1. HfO$_{2}$ (hafnium oxide) (Pca2$_{1}$), Pd$_{\mathrm{i}}$: DFT (r2SCAN) volume that one added Pd atom takes up 16.1 Å³, change of the cell's net moment with one Pd atom added 0.00 μB